Simulation summary

r²SCAN on r²SCAN+rVV10 geometries predicts that an O atom (in C9H21O3Ti; bonded to C and Ti, and to Hf of the surface; one of 2 alike) of the adsorbed product of the step Ti(OiPr)4 → Ti(OiPr)3* + OiPr* on clean m-HfO2(-111) (areal coverage of 0.76 per square nanometer) (remark: the product may have lower forms) has a net Bader charge of the oxygen atom in the ground state of -1.19 e, a Bader charge on core-ionised O, counting the hole's positive charge of -0.73 e, an adsorbate Bader electron gain in the core-hole state (overstates charge transfer) of 0.24 and a highest minus lowest initial-state O 1s core-level shift (CLS) among like atoms of 0.05 eV. HSE06 hybrid DFT predicts that F on O's site next to Ta on Hf's site in HfZrO4 (Pc) (polar orthorhombic phase, Hf and Zr in alternate (001) planes, charge -1, spin 1/2, on the O site with 2 Hf and 2 Zr at a mean 2.19 Å, about C1 symmetry, nucleus: F with 2 Zr at 2.16 to 2.33 Å, 1 Hf at 2.21 Å and 1 O at 2.47 Å, part of the defect, 3.08 Å from the atom with the most spin) (remark: this charge is never the stable one; in a test radical the isotropic part was over 25% off the all-electron value) has a ¹⁹F principal hyperfine coupling constant (smallest in magnitude) of 14.1 MHz, a principal fluorine-19 hyperfine coupling of intermediate magnitude of 14.2 MHz, a principal value of A(¹⁹F) with the largest magnitude of 25.0 MHz and a core-polarization contribution to the isotropic ¹⁹F hyperfine constant of -1.03 MHz. rev-vdW-DF2 gives Cu(cyclo[CH2CH2CHCHCH2CHCHCH]) adsorbed on Al/Cu-terminated θ-CuAl2(101) a minimum adsorbate–surface Cu–Al distance of 2.43 Å, a minimum Cu(ads)-Cu(surf) bond distance of 2.63 Å, a minimum adsorbate–surface C–Al distance of 2.08 Å, a maximum C–C bond distance in the adsorbate of 1.55 Å and a longest Cu-C bond length in the adsorbate of 2.27 Å. HISS predicts that Al-site Bi in alpha-alumina (R-3c) (total magnetization (μB): 1 for q = +1, 0 for q = 0) has a mass-weighted atomic displacement between the relaxed +1 and 0 charge states of 2.22 amu^½ Å and a largest shift in atomic position between the relaxed +1 and 0 charge states of 0.13 Å. rev-vdW-DF2//r²SCAN+rVV10 predicts that the reaction Zr(NH3)* + NH3(g) → Zr(NH3)2* at a top Zr atom (originally bonded to 6 F) on (-111)-oriented β-ZrF4 surface (1.80 nm² slab cell) (remark: not checked against measurements; a state may be metastable) has a reaction energy of ligand uptake of -0.85 eV. DD-PBE0 on r²SCAN geometries predicts that an extra Ni atom in hydrogenated amorphous carbon (a-C:H) with 36% H (mean over cells' lowest sites) (remark: not checked against measurements; the glass is a bond-switching model) has a donor level (+/0) above E_v of 1.12 eV and an acceptor level (0/−) above E_v of 3.41 eV. optB88-vdW//rev-vdW-DF2 predicts that Cl loss from WO2Cl2* to give WO2Cl* and Cl* on the Si-terminated (112) facet of tetragonal-phase WSi2 already carrying 12.9 O adatoms per nm² (slab cell with a surface area of 1.24 nm²) (remark: the same calculation in rev-vdW-DF2 missed its lab check on clean surfaces' barriers; the surface itself rearranges; an adsorbed state may be short-lived; it may split as it lands; may include a further rebuilding of the surface) has a reaction barrier measured from the adsorbed reactant of 0.97 eV. r²SCAN with a full core hole gives an O atom (neighbours Zn at 1.91 Å (which has 4 O), In at 2.11 Å (6 O), In at 2.15 Å (6 O)) in amorphous In-Zn oxide (In:Zn = 5:1) (defect-free, quenched sample 5, rearranged to a lower form, 1 eV broadening, energy scale calibrated to ZnO's measured peak) (remark: such values missed their lab check; a learned potential made the glass) an onset energy of the oxygen K-edge NEXAFS spectrum at the 0.25 Mb level of 531.65 eV, a centroid energy of the O K-edge absorption spectrum between 528 and 548 eV of 538.18 eV, an energy of the 1st of 3 peaks in the oxygen K-edge X-ray absorption spectrum of 533.5 eV, an O K-edge absorption peak energy (2nd of 3 peaks) of 537.5 eV and an energy position of peak 3 of 3 in the O K-edge absorption spectrum of 545.2 eV.